Compound & Case & Functional & Remark & Result \\
\hline
MoOF2* → MoF2* + O* on Mo(111) & - & harmonic transition-state theory on r2SCAN+rVV10//rev-vdW-DF2 & the same calculation in rev-vdW-DF2 missed its lab check on barriers & log10 of the forward rate coefficient in s⁻¹ at 200 °C 3.6; log10 of the forward rate coefficient in s⁻¹ at 300 °C 5.3; log10 of the forward rate coefficient in s⁻¹ at 400 °C 6.5; log10 k_b (s⁻¹ per site, unit coverages) at 300 °C 6.5 \\
Ru(PF2)2(PF3)2* dissociation into Ru(PF2)2(PF3)* and PF3* on Ru(0001) & - & harmonic transition-state theory on optB88-vdW//rev-vdW-DF2 & the same calculation in rev-vdW-DF2 missed its lab check on barriers & log10 of the forward rate coefficient in s⁻¹ at 200 °C 5.4; log10 of the forward rate coefficient in s⁻¹ at 300 °C 6.6; log10 of the forward rate coefficient in s⁻¹ at 400 °C 7.5 \\
CH3OH* → CH3O* + H* on Rh(211) & - & harmonic transition-state theory on optB88-vdW//rev-vdW-DF2 & the same calculation in rev-vdW-DF2 missed its lab check on barriers & log10 of the forward rate coefficient in s⁻¹ at 200 °C 8.6; log10 of the forward rate coefficient in s⁻¹ at 300 °C 9.3; log10 of the forward rate coefficient in s⁻¹ at 400 °C 9.8; log10 k_b (s⁻¹ per site, unit coverages) at 300 °C 4.4; reactive sticking coefficient at 300 °C (log10) -0.1 \\
the reaction Ir(hfac)(CO)2* + O* → Ir(CO)2* + CF3C(O)2CHC(CF3)O* on Ir(211) & hfac: hexafluoroacetylacetonate & harmonic transition-state theory on RPBE//rev-vdW-DF2 & the path may rise further; only an estimate, as no saddle converged & log10(k_f/s⁻¹) at 200 °C, per site at unit coverages -3.4; log10(k_f/s⁻¹) at 300 °C, per site at unit coverages -0.4; log10(k_f/s⁻¹) at 400 °C, per site at unit coverages 1.8; log10 k_b (s⁻¹ per site, unit coverages) at 300 °C 1.3 \\
reaction SiOCH(CH2N(CH3)2)(CH3)* → dmap* + Si* on Cu(111) & dmap: 1-dimethylamino-2-propoxide & harmonic transition-state theory on RPBE//rev-vdW-DF2 & - & log10 of the forward rate coefficient in s⁻¹ at 200 °C -3.8; log10 of the forward rate coefficient in s⁻¹ at 300 °C -0.9; log10 of the forward rate coefficient in s⁻¹ at 400 °C 1.1; log10 k_b (s⁻¹ per site, unit coverages) at 300 °C 9.4 \\